We ran DFT (LDA) on a neutral tin-on-platinum antisite defect (SnPt) in NbPt₂S₈Sn (space group No. 12) (vs. pure elements, 24 atoms/cell) (remark: doubtful: it includes the strain energy of another functional's geometry) and found that its E_f is -0.27 eV.

When a neutral tantalum-on-molybdenum antisite defect (TaMo) in MoS₂Se₂Ta (space group No. 26) (vs. pure elements, 24 atoms/cell) is calculated with rVV10, the E_f is -0.48 eV.

When a neutral copper-on-sulfur antisite defect (CuS) in CaCu₃S₃ (space group No. 148) (vs. pure elements, 28 atoms/cell) is calculated with r²SCAN+rVV10 (remark: doubtful: it includes the strain energy of another functional's geometry), the E_f is 3.22 eV.

We ran DFT-HSE06 on a neutral iron vacancy defect (VFe) in Fe₄WZn (space group No. 216) (vs. pure elements, 24 atoms/cell) (remark: doubtful: it includes the strain energy of another functional's geometry) and found that its E_f is 0.74 eV.

When neutral lithium at an interstitial site (Liᵢ) in Hf₄S₃Se₄Te (space group No. 6) (vs. pure elements, 24 atoms/cell) is calculated with DFT-PBEsol (remark: doubtful: it includes the strain energy of another functional's geometry), the E_f is -1.52 eV.

We ran r²SCAN+SOC on a neutral Au interstitial in PtAu7 (space group Fm-3m) (32-atom cell, Pt-rich) and found that its E_f is 4.03 eV.

We ran TM on a neutral carbon vacancy defect (VC) (site 2 of 3) in C₅GeSi₄Sn₂ (space group No. 3) (vs. pure elements, 48 atoms/cell) (remark: doubtful: it includes the strain energy of another functional's geometry) and found that its E_f is 1.21 eV.

When neutral hydrogen at an interstitial site (Hᵢ) in AsGa₃InSb₃ (space group No. 160) (vs. pure elements, 32 atoms/cell) is calculated with DFT-PBEsol, the E_f is 0.97 eV.

We ran PET-OMat-S (machine-learned potential) on a neutral cobalt vacancy defect (VCo) (next to 2 Co and 10 Mn) in Co₃Mn₅ (space group No. 65) (32-atom simulation cell, Mn-rich chemical potentials) and found that its E_f is 2.14 eV.

We ran DFT-r2SCAN on a neutral zinc vacancy defect (VZn) in Pd₂ZnZr₃ (space group No. 99) (vs. pure elements, 24 atoms/cell) and found that its E_f is 1.62 eV.

When a neutral indium interstitial (Inᵢ) in Al₅In₃N₆P₂ (space group No. 156) (vs. pure elements, 64 atoms/cell) is calculated with DFT-PBEsol, the E_f is 4.46 eV.

When a neutral nitrogen vacancy defect (VN) in AlGaNP (space group No. 156) (vs. pure elements, 36 atoms/cell) is calculated with PET-OMAD-S (machine-learned potential), the E_f is 2.36 eV.